Relaxed structures from a DFT study of a free-standing (101) film of 8 cation layers cut from polar orthorhombic (Pca21) Hf0.5Zr0.5O2; polar axis c, Hf and Zr in alternate planes, at +3% biaxial strain, bare

They can include metastable forms, forms that only their symmetry keeps from distorting, and reference structures, such as a clean host or a free molecule. Many lattices were held, and may come from another functional. Learned potentials proposed many of the starting structures, and made any amorphous part.

A film (8 Hf, 32 O and 8 Zr atoms), relaxed in r2SCAN+rVV10:
48
Lattice="5.1898 0 0 0 7.5233 0 0 0 26.9" pbc="T T F"
O 3.002 6.821 7.022
O 0.169 2.287 7.054
O 2.604 2.146 7.308
Hf 1.471 0.444 7.537
Zr 1.339 3.911 7.498
O 0.488 5.874 7.574
O 3.185 4.346 8.318
Hf 3.942 6.209 8.7
Zr 3.982 2.271 8.776
O 0.016 0.518 9.048
O 2.609 0.389 9.239
O 0.532 3.548 9.238
O 5.171 5.887 10.541
O 3.112 2.846 10.578
O 2.544 5.7 10.771
Zr 1.263 0.079 10.894
Hf 1.342 4.014 11.061
O 0.515 1.956 11.394
O 3.146 0.413 11.929
Zr 3.903 5.897 12.348
Hf 3.884 2.239 12.456
O 5.173 4.168 12.627
O 2.592 3.941 12.791
O 0.509 7.053 12.775
O 5.185 1.951 14.13
O 3.06 6.403 14.163
O 2.575 1.74 14.292
Zr 1.271 3.71 14.475
Hf 1.304 0.039 14.589
O 0.502 5.542 15
O 3.13 3.996 15.51
Zr 3.913 1.918 15.879
Hf 3.833 5.854 16.032
O 5.135 0.211 16.179
O 2.563 0.029 16.374
O 0.513 3.094 16.354
O 3.004 2.42 17.671
O 5.131 5.505 17.683
O 2.539 5.398 17.86
Hf 1.289 3.681 18.184
Zr 1.247 7.275 18.178
O 0.461 1.613 18.594
O 2.999 0.121 19.355
Hf 3.811 2.05 19.395
Zr 3.962 5.5 19.414
O 5.063 3.779 19.632
O 2.605 3.624 19.874
O 0.335 6.627 19.878

A film (8 Hf, 32 O and 8 Zr atoms), relaxed in r2SCAN+rVV10:
48
Lattice="5.1898 0 0 0 7.5233 0 0 0 27.1" pbc="T T F"
O 4.923 3.051 6.995
O 2.464 1.858 7.22
O 2.53 5.945 7.228
Hf 1.526 0.151 7.612
Zr 1.062 4.345 7.571
O 0.028 6.122 7.628
Zr 3.882 2.298 8.62
O 0.26 1.032 8.913
O 2.584 4.031 8.921
Hf 3.758 5.788 9.072
O 2.676 0.056 9.221
O 0.006 4.078 9.363
O 5.025 6.538 10.541
O 2.896 2.195 10.638
Zr 1.245 0.437 10.887
Hf 1.597 3.802 10.91
O 2.691 5.568 10.927
O 0.334 2.163 11.353
O 0.356 4.565 12.346
O 2.629 0.303 12.411
Zr 4.093 5.935 12.457
Hf 3.873 1.939 12.638
O 2.735 3.649 12.749
O 0.038 0.137 12.844
O 2.77 5.947 14.093
O 5.14 2.568 14.17
Zr 1.364 4.01 14.334
Hf 1.491 0.049 14.402
O 2.711 1.679 14.555
O 0.191 5.713 14.551
O 0.024 0.464 15.83
O 2.843 4.008 15.782
Hf 3.92 5.671 15.932
Zr 4.101 2.231 16.104
O 2.399 7.065 16.288
O 0.152 3.881 16.442
O 2.567 2.069 17.626
O 4.65 6.244 17.757
Zr 1.126 7.507 17.81
O 5.126 1.768 18.061
Hf 1.105 3.588 18.437
O 2.001 5.403 18.39
O 2.321 0.146 19.405
Hf 3.555 1.763 19.44
O 4.594 4.014 19.476
Zr 3.697 5.939 19.481
O 2.106 2.977 20.042
O 4.659 0.025 20.105
